[ωB97M-V without VV10//ωB97X-D3(BJ)] gaseous MoH(CO)2, name: dicarbonylhydridomolybdenum: net dipole moment = 5.75 D
[PBE0-D3(BJ)] gaseous InCl2(NHiPr): magnitude of the dipole moment = 3.66 D, highest occupied molecular orbital (HOMO) energy = -7.29 eV, calculated HOMO-LUMO separation = 5.32 eV, ZPE correction to the electronic energy = 294.7 kJ mol⁻¹, S°_298 = 438 J/(mol K), harmonic IR peak position of the most intense band = 373 cm-1
[ωB97X-D3(BJ)] gaseous CoH(OSi(OH)(OSiH3)2)Cp(CO): net dipole moment = 4.97 D
[ωB97M-V without VV10//ωB97X-D3(BJ)] gaseous GeMe3(dmae), name: (2-dimethylaminoethoxy)trimethylgermane: net dipole moment = 1.74 D
[PBE0-D3(BJ)] gaseous NiHF: magnitude of the dipole moment = 2.16 D, highest occupied molecular orbital (HOMO) energy = -8.93 eV, calculated HOMO-LUMO separation = 4.87 eV, ZPE correction to the electronic energy = 17.5 kJ mol⁻¹, S°_298 = 256 J/(mol K), harmonic IR peak position of the most intense band = 1954 cm-1
[scalar-relativistic r²SCAN] pair of neutral C and Ne atoms in vacuum, positive sign corresponds to δ+ on Ne, lowest electronic state obtained: electric dipole moment at an internuclear distance of 2.2 Å = 0.47 D, electric dipole moment at an internuclear distance of 2.4 Å = 0.28 D
[scalar-relativistic r²SCAN] pair of neutral Cr and Ba atoms in vacuum, positive sign corresponds to δ+ on Ba, lowest electronic state obtained: electric dipole moment at an internuclear distance of 0.7 Å = 0.97 D, electric dipole moment at an internuclear distance of 0.8 Å = 2.34 D, electric dipole moment at an internuclear distance of 0.9 Å = 2.12 D, electric dipole moment at an internuclear distance of 1 Å = 2.26 D, electric dipole moment at an internuclear distance of 1.1 Å = 1.99 D, electric dipole moment at an internuclear distance of 1.2 Å = 0.69 D
[ωB97X-D3(BJ)] gaseous NiCp2: net dipole moment = 0.00 D